Calculated properties

compound  symmetry  theory  result  experiment
NaUVO5  C2/c  r2SCAN+U  magnetisation μ0M 0.20 T  -
Ti3Zn4  P6_3/m  r²SCAN  magnetisation μ0M 0.11 T; P(EF) -15 %  -
YbSc3(BO3)4  P-1  r²SCAN  magnetisation μ0M 0.056 T  -
Ni2Pd3Zn  Cmmm  r²SCAN  magnetisation μ0M 0.33 T; P(EF) -68 %  -
Sr8P2N3  C2/m  r2SCAN+rVV10  magnetisation μ0M 0.028 T; P(EF) 58 %  -
RbSrPuBr6  P-31c  r2SCAN+U  magnetisation μ0M 0.15 T  -
Ba5Sr4Ca4  Cm  r²SCAN  magnetisation μ0M 0.013 T; P(EF) 4 %  -
Fe7Ga12  P-1  r²SCAN  magnetisation μ0M 0.66 T; P(EF) -41 %  -
RbKPaBr6  P-31c  r2SCAN+rVV10  magnetisation μ0M 0.032 T  -
Mn2CrAl  Fm-3m  r²SCAN  magnetisation μ0M 0.88 T; P(EF) -25 %  -
LiCa2HgF8  P-1  r²SCAN  magnetisation μ0M 0.073 T  -
Mn2AsO6  P42/mnm  r2SCAN+U  magnetisation μ0M 0.94 T; P(EF) 100 %  -
Ti3PdO  Pm-3m  r²SCAN  magnetisation μ0M 0.17 T; P(EF) 52 %  -
C8H22CeCl3O3  P-1  r2SCAN+rVV10  magnetisation μ0M 0.031 T  -
ordered LaSn0.5Si0.5  Amm2  r²SCAN  magnetisation μ0M 0.015 T; P(EF) -9 %  -
Fe3B  P42/n  r²SCAN  magnetisation μ0M 2.14 T; P(EF) -25 %  Fe3B (phase not stated): saturation magnetisation = 1.608 T